Calculated properties

ordered Ta$_{0.5}$Nb$_{0.5}$W$_{3}$ [Imm2, no. 44], (010) face, 11.2 Å thin film; r2SCAN; avg. NN distance r$_{NN}$: 2.718 Å; film thickness t from the outermost nuclear positions: 9.109 Å; minimum atomic pair distance r$_{min}$: 2.669 Å